Simulation summary

r²SCAN run on S substituting for Al at the Σ5 (210)[001] symmetric tilt grain boundary in L12 Al₃Sc, 0.89 solutes per nm² of boundary (remark: not checked against measurements) finished: segregation energy from the same sort of site in bulk Al3Sc (negative if bound) (most stable site) = -1.39 eV